Computed values

At the DFT-r2SCAN level, RhBe35O36 (space group P3m1) shows a magnetic moment of 0.00 μB per atom.
At the DFT-r2SCAN level, the Sc17B36Te(10-14) surface (space group R-3m) shows a surface energy of 2.62 J/m².
At the the study of a defect in HSE06 (with r2SCAN's lattice and size correction) level, Ge replacing Be (Ge_Be) in CdBeSi2P4 (space group I-4) shows a defect's donor level by HSE06, below the conduction-band bottom of 0.62 eV and a defect's deepest level by HSE06, from the nearer band edge of 0.91 eV.
According to DFT-r2SCAN, the (21-30) surface of Zr5Al3C (space group P63/mcm) has a work function of 4.44 eV.
According to DFT-r2SCAN, Cu at infinite dilution in W5Nb (space group Cmmm) has a heat of solution of Cu of 1.81 eV, a heat of solution of Cu at saturation of 1.81 eV, a change of volume by one atom of Cu of -4.8 Å³ and an excess of the heat at saturation over that from the element of 0.00 eV.
According to r2SCAN+rVV10, Ga2AgLi (space group I-4m2) has a volume of 15.8 Å³ per atom.
According to DFT-r2SCAN, Sn5Sr3Li2 (space group Cmcm) has a volume of 28.8 Å³ per atom.
According to DFT-r2SCAN, Tc3MoLu2 (space group P63/mmc) has a volume of 18.0 Å³ per atom.
According to r2SCAN+rVV10, In2ZnTeS3 (space group P3m1) has a volume of 25.1 Å³ per atom.
At the HSE06+D3 level, SnInSe3 (space group P-31m) shows a formation energy of -0.46 eV per atom.
At the r2SCAN+rVV10 level, B6P (space group R-3m) shows a formation energy of -0.33 eV per atom. When it is measured, the formation enthalpy is -129.7 kJ/mol (298 K, from white phosphorus; uncertainty up to 25 kcal/mol; assumed Debye temperature used, vapour equilibrium).
At the DFT-r2SCAN level, the Cu4Hf3Si4(110) surface (space group Immm) shows a work function of 4.70 eV.